EuPO4 in P21/c, monoclinic
functional: PBE
Eu spin moment: 6.08 μB

EuPd2Si2 in I4/mmm
functional: PBE
Eu spin moment: 6.64 μB

EuIrGe3 in I4mm
functional: rev-vdW-DF2
Eu spin moment: 6.69 μB

Eu3Fe5O12 garnet
functional: PBE0
Eu spin moment: 5.92 μB
Fe spin moment: 4.03 μB

EuIr2Si2 in I4/mmm, tetragonal
functional: revPBE+D3
Eu spin moment: 6.57 μB

Eu2W3O12 in C2/c, monoclinic
functional: r²SCAN+D3
Eu spin moment: 5.95 μB

Eu2O2(SO4) in C2/c, monoclinic
functional: BEEF-vdW
Eu spin moment: 6.16 μB
O spin moment: 0.34 μB

EuIn2As2 in P63/mmc
functional: r²SCANh
Eu spin moment: 6.92 μB